r2SCAN meta-GGA predicts that Ga(SeH)Se (Pna21, No. 33) has an electron density-of-states effective mass of 0.40 mₑ, an electron effective density of states (Nc) at 300 K of 6.4e+18 per cm³, a gap to the next-higher conduction band of 0.00 eV, a mh* of 0.95 mₑ, a hole DOS mass mdh of 1.3 mₑ and a 300 K effective density of valence-band states NV of 3.8e+19 per cm³.
r2SCAN meta-GGA predicts that NaPdH3 (Pm-3m) has a Pd 4d projected DOS at the Fermi level (states/eV per Pd atom) of 0.22 and a H 1s projected DOS at the Fermi level (states/eV per H atom) of 0.087.
r2SCAN meta-GGA gives PdCu2Zn (P4/mmm, No. 123) a cell volume per atom of 13 Å³ per atom.
r2SCAN meta-GGA predicts that Zr4ReZn3 (P4/mmm) has an average QTAIM atomic volume of Zr of 15.7 Å³, an average QTAIM atomic volume of Re of 24.3 Å³ and an average QTAIM atomic volume of Zn of 19.9 Å³.